Relaxed structures from a DFT study of the reaction SiH3* + H* → SiH4(g) (recombinative desorption) at two neighbouring top atoms (N-SiH3 and N-H) on otherwise H-covered GaN(000-1)

They can include metastable forms and reference structures, such as a clean host or a free molecule. Learned potentials proposed many of the starting structures, and made any amorphous part.

A slab (Ga48H29N51Si), relaxed in r2SCAN+rVV10 with the first 45 atoms held:
129
Lattice="11.0051 0 0 -5.5026 9.5307 0 0 0 27.5" pbc="T T F"
H 0.884 0.057 6
H 2.359 0.795 6
H 7.762 2.325 6
H 6.386 3.234 6
H 7.861 3.972 6
H 2.26 5.502 6
H 0.884 6.411 6
H 2.359 7.149 6
H -3.243 8.679 6
N 1.834 0 6.337
N 7.337 3.177 6.337
N 1.834 6.354 6.337
H 7.337 0 6.707
H -0.917 1.588 6.707
H 4.586 1.588 6.707
H 1.834 3.177 6.707
H -0.917 4.765 6.707
H 4.585 4.765 6.707
H -3.668 6.354 6.707
H -0.917 7.942 6.707
H 4.585 7.942 6.707
Ga 1.834 0 8.277
Ga 7.337 0 8.277
Ga -0.917 1.588 8.277
Ga 4.586 1.588 8.277
Ga 1.834 3.177 8.277
Ga 7.337 3.177 8.277
Ga -0.917 4.765 8.277
Ga 4.585 4.765 8.277
Ga -3.668 6.354 8.277
Ga 1.834 6.354 8.277
Ga -0.917 7.942 8.277
Ga 4.585 7.942 8.277
N 3.668 0 8.915
N 9.171 0 8.915
N 0.917 1.588 8.915
N 6.42 1.588 8.915
N -1.834 3.177 8.915
N 3.668 3.177 8.915
N 0.917 4.765 8.915
N 6.42 4.765 8.915
N -1.834 6.354 8.915
N 3.668 6.354 8.915
N -4.585 7.942 8.915
N 0.917 7.942 8.915
Ga 9.171 0 10.849
Ga 3.669 3.177 10.849
Ga -1.834 6.354 10.849
Ga 3.663 0 10.864
Ga 0.92 1.584 10.863
Ga 6.422 1.593 10.863
Ga 9.166 3.177 10.864
Ga 0.92 4.77 10.863
Ga 6.422 4.761 10.863
Ga 3.663 6.353 10.863
Ga -4.583 7.947 10.864
Ga 0.92 7.938 10.863
N 1.834 0.001 11.518
N 7.337 0 11.502
N -0.916 1.589 11.503
N 4.585 1.589 11.504
N 1.834 3.177 11.502
N 7.337 3.177 11.516
N -0.916 4.765 11.503
N 4.585 4.765 11.504
N -3.669 6.354 11.502
N 1.834 6.353 11.518
N -0.917 7.943 11.502
N 4.585 7.942 11.502
Ga 7.327 0 13.443
Ga -0.913 1.598 13.444
Ga 4.591 1.578 13.444
Ga 1.825 3.177 13.44
Ga -0.913 4.756 13.443
Ga 4.591 4.775 13.444
Ga 7.327 6.353 13.442
Ga 4.59 7.934 13.442
Ga -0.912 7.951 13.442
Ga 1.835 0 13.469
Ga 7.336 3.177 13.466
Ga 1.835 6.354 13.468
N 3.677 -0.001 14.099
N 9.172 0 14.094
N 0.914 1.6 14.103
N 6.415 1.581 14.099
N -1.827 3.177 14.098
N 3.665 3.177 14.097
N 0.914 4.754 14.101
N 6.416 4.772 14.098
N -1.834 6.354 14.093
N 3.677 6.354 14.099
N 0.913 7.949 14.098
N 6.415 7.935 14.097
Ga 9.172 0 16.011
Ga 3.669 3.177 16.01
Ga -1.833 6.354 16.01
Ga 3.595 -0.001 16.056
Ga 0.955 1.526 16.053
Ga 6.458 1.653 16.056
Ga 9.095 3.177 16.055
Ga 6.458 4.7 16.055
Ga 0.954 4.828 16.051
Ga 3.594 6.354 16.056
Ga 0.954 7.878 16.053
Ga -4.549 8.006 16.052
N 7.335 -0.001 16.637
N -0.914 1.592 16.635
N 4.586 1.587 16.635
N -0.914 4.762 16.633
N 4.587 4.767 16.633
N 7.335 6.354 16.636
N -0.916 7.944 16.637
N 4.587 7.94 16.638
N 1.833 0.001 16.68
N 1.841 3.178 16.732
N 7.337 3.177 16.69
N 1.833 6.351 16.682
H 7.355 -0.001 17.656
H 4.573 1.603 17.655
H 10.08 1.582 17.655
H -0.921 4.772 17.652
H 4.573 4.75 17.653
H -3.65 6.354 17.656
H -0.925 7.926 17.657
H 4.578 7.958 17.657
Si 1.873 3.185 18.475
H 2.495 1.948 19.016
H 0.489 3.269 19.025
H 2.637 4.344 19.008
